DFT results

Calculations on Mg2GeZnS4 in No. 99 with PET-OMAD-S (machine-learned potential) yield a bulk elastic modulus of 74 GPa.
With PET-MAD-S 1.6 (machine-learned potential), we obtain for WTiSi$_{2}$ in Pmm2, No. 25 a bulk elastic modulus of 178 GPa.
Calculations on Ge2SbInS5 in P3m1 with r2SCAN+rVV10 yield a bulk elastic modulus of 39 GPa.
With r2SCAN, we obtain for PtSe in Fm$\bar{3}$m, No. 225 a bulk elastic modulus of 146 GPa.
Calculations on LaGa$_{3}$ in Pm$\bar{3}$m, No. 221 with PBEsol yield a bulk elastic modulus of 68 GPa.
Calculations on MoRhNi$_{2}$ in P3m1, No. 156 with SevenNet-0 (machine-learned potential) yield a bulk elastic modulus of 265 GPa.
Calculations on chalcopyrite CdSnP$_{2}$ in I$\bar{4}$2d, No. 122 (same cell size and shape as CdSnAs$_{2}$) with PET-OMat-S (machine-learned potential) yield a bulk elastic modulus of 27 GPa.
With PBE, we obtain for trigonal Se in P3$_{1}$21, No. 152 a bulk elastic modulus of 9 GPa. In experiments on it, the bulk modulus is 9.1 GPa (hexagonal, 298 K).